First-principles data

trigonal ordered In0.25Al0.75N (space group P3m1, No. 156), neutral N vacancy (site 1 of 8), 48 atoms/cell | DFT-PBEsol (remark: doubtful: the moment doesn't fit the electron count, so bands are partly filled on this k-mesh) | net spin moment of the cell: 0.520 μB | largest spin moment on one atom: 0.021 μB
Ga5Al3N8 (space group P3m1), neutral Ga vacancy (site 5 of 5), 48-atom cell | DFT-PBEsol | net spin moment of the cell: 3 μB | largest spin moment on one atom: 0.277 μB